Calculated properties

vdW-DF predicts that orthorhombic TaAl2W6Ti3 [No. 44] (remark: doubtful: it includes the strain energy of another functional's geometry) has a mixing enthalpy with respect to Imm2 TaW2Ti and Imm2 AlW2Ti of 15.92 meV atom⁻¹.